compound  symmetry  theory  result
tetragonal Mg₃In₂Sn  No. 123  r2SCAN  number of electrons in occupied 5p states per Sn atom 3.3; band center ε_5p − EF of occupied Sn states -3.20 eV
orthorhombic CaBePu₂N₄  No. 63  r2SCAN  number of electrons in occupied 6d states per Pu atom 1.7; band center ε_6d − EF of occupied Pu states -3.74 eV; number of electrons in occupied 5f states per Pu atom 5.0; band center ε_5f − EF of occupied Pu states -1.53 eV; number of electrons in occupied 2p states per N atom 4.0; band center ε_2p − EF of occupied N states -3.28 eV
tetragonal SrIr₂GaSn  No. 129  r2SCAN  number of electrons in occupied 5s states per Sn atom 1.4; band center ε_5s − EF of occupied Sn states -8.21 eV; number of electrons in occupied 5p states per Sn atom 2.9; band center ε_5p − EF of occupied Sn states -3.52 eV
orthorhombic Sr₂Ir₃Sn₅  No. 72  r2SCAN  number of electrons in occupied 5d states per Ir atom 8.3; band center ε_5d − EF of occupied Ir states -2.59 eV; number of electrons in occupied 5s states per Sn atom 1.5; band center ε_5s − EF of occupied Sn states -7.76 eV; number of electrons in occupied 5p states per Sn atom 2.8; band center ε_5p − EF of occupied Sn states -3.28 eV
triclinic C₁₃H₁₀N₂O₂  No. 2  r2SCAN+rVV10  number of electrons in occupied 2p states per C atom 2.8; mean energy of the filled carbon 2p states measured from the valence band edge -4.47 eV; number of electrons in occupied 1s states per H atom 0.7; mean energy of the filled hydrogen 1s states measured from the valence band edge -5.46 eV; number of electrons in occupied 2p states per O atom 4.7; mean energy of the filled oxygen 2p states measured from the valence band edge -3.16 eV
tetragonal BaMg₁₁  No. 141  r2SCAN  number of electrons in occupied 5p states per Ba atom 6.0; band center ε_5p − EF of occupied Ba states -13.95 eV
ScZrNi10  Pmmm  r2SCAN  number of electrons in occupied 3d states per Sc atom 1.9; band center ε_3d − EF of occupied Sc states -2.48 eV; number of electrons in occupied 4d states per Zr atom 3.1; band center ε_4d − EF of occupied Zr states -2.89 eV; number of electrons in occupied 3d states per Ni atom 8.8; band center ε_3d − EF of occupied Ni states -2.15 eV
triclinic C₁₅H₁₆N₄O₂  No. 2  r2SCAN+rVV10  number of electrons in occupied 2p states per N atom 3.4; mean energy of the filled nitrogen 2p states measured from the valence band edge -4.84 eV
hexagonal Ga₂P₃O₉F₃  No. 176  r2SCAN  number of electrons in occupied 4s states per Ga atom 0.5; mean energy of the filled gallium 4s states measured from the valence band edge -7.18 eV; number of electrons in occupied 4p states per Ga atom 0.8; mean energy of the filled gallium 4p states measured from the valence band edge -4.96 eV; number of electrons in occupied 3p states per P atom 1.0; mean energy of the filled phosphorus 3p states measured from the valence band edge -4.87 eV
rhombohedral C₉H₆N₁₂S₄Zn₄  No. 160  r2SCAN+rVV10  number of electrons in occupied 3d states per Zn atom 9.9; mean energy of the filled zinc 3d states measured from the valence band edge -5.64 eV; number of electrons in occupied 2p states per C atom 2.4; mean energy of the filled carbon 2p states measured from the valence band edge -5.33 eV; number of electrons in occupied 2p states per N atom 3.7; mean energy of the filled nitrogen 2p states measured from the valence band edge -4.93 eV
β-Co₂As₂O₇  No. 12  r2SCAN+U  number of electrons in occupied 2p states per O atom 5.1; mean energy of the filled oxygen 2p states measured from the valence band edge -3.35 eV
triclinic C₂₄H₂₆CuO₄  No. 2  r2SCAN+rVV10  number of electrons in occupied 2p states per O atom 4.7; mean energy of the filled oxygen 2p states measured from the valence band edge -4.62 eV
Ag2PO4  P-1  r2SCAN  number of electrons in occupied 4d states per Ag atom 9.6; mean energy of the filled silver 4d states measured from the valence band edge -2.63 eV; number of electrons in occupied 3p states per P atom 1.0; mean energy of the filled phosphorus 3p states measured from the valence band edge -5.99 eV; number of electrons in occupied 2p states per O atom 5.0; mean energy of the filled oxygen 2p states measured from the valence band edge -3.94 eV
triclinic C₃₀H₁₈N₄O₆  No. 1  r2SCAN+rVV10  number of electrons in occupied 2p states per N atom 2.7; mean energy of the filled nitrogen 2p states measured from the valence band edge -5.55 eV
C18H9BO3  C2/c  r2SCAN+rVV10  number of electrons in occupied 2p states per O atom 4.3; mean energy of the filled oxygen 2p states measured from the valence band edge -5.45 eV
monoclinic MgFe₃O(PO₄)₃  No. 11  r2SCAN+U  number of electrons in occupied 3d states per Fe atom 5.6; mean energy of the filled iron 3d states measured from the valence band edge -5.72 eV; number of electrons in occupied 3p states per P atom 1.0; mean energy of the filled phosphorus 3p states measured from the valence band edge -5.38 eV; number of electrons in occupied 2p states per O atom 5.1; mean energy of the filled oxygen 2p states measured from the valence band edge -3.15 eV